Simulation summary

| Compound | Space group | Case | Theory | Electronic density of states near the Fermi level (within about 0.4 eV) [states/eV per atom] |
|---|---|---|---|---|
| Cu2TlTe2 | I4/mmm | neutral Tl-on-Te antisite, 25-atom cell | BLYP | 0.381 |